| Crystal | Space group | Case | Theory | Remark | Result |
|---|---|---|---|---|---|
| In4GaP4As | Imm2 | - | r2SCAN+SOC | - | theoretical smallest direct gap 0.843 eV |
| Au2LuMgZn2 | P-3m1, No. 164 | keeping the MgLaAu2Zn2 lattice | vdW-DF-C09 | - | density of states within about 0.2 eV of the Fermi level 0.406 states/eV per atom |
| Pd4Ti | I4/m, No. 87 | - | PBEsol | - | density of states within about 0.4 eV of the Fermi level 0.887 states/eV per atom |
| PSbSiZn | I212121, No. 24 | - | r2SCAN | - | formation energy -0.13 eV/atom |
| Al2Ga2In3P7 | R3m, No. 160 | - | PBEsol | - | volume 22.4 Å³/atom |
| AuBa2Cu | P63/mmc, No. 194 | - | PBEsol | without LO-TO splitting | highest zone-center phonon frequency 148 cm-1 |
| HfLi2Rb2Se4 | C222, No. 21 | - | r2SCAN | - | hole mass (harmonic mean over directions) 0.992 m_e; highest zone-centre vibration of the computed cell 409.1 cm⁻¹ |
| Mg6GeO8 | Fm-3m | -4.5% biaxial strain in the (001) plane | rigid-ion Morse (force field) | - | volume 9.7 Å³/atom |
| MnNb2 | I4/mmm, No. 139 | - | HSE06 | - | formation energy 0.41 eV/atom |
| AsGa3In3P5 | P3m1, No. 156 | - | PET-OMat-S (machine-learned potential) | - | lowest optical phonon at the zone centre (negative if imaginary) 34.05 cm⁻¹; mean lattice thermal conductivity at 300 K 14.99 W/(m K); lattice thermal conductivity across the c axis at 300 K 17.20 W/(m K); lattice thermal conductivity along the c axis at 300 K 10.57 W/(m K); mean lattice thermal conductivity at 300 K with a single isotope of each element 15.15 W/(m K) |
| O4WZr | Pc, No. 7 | - | PBEsol | - | formation energy -2.57 eV/atom |
| Ca2GeS3 | P-3m1, No. 164 | - | PET-MAD-S 1.6 (machine-learned potential) | - | volume 22.5 Å³/atom |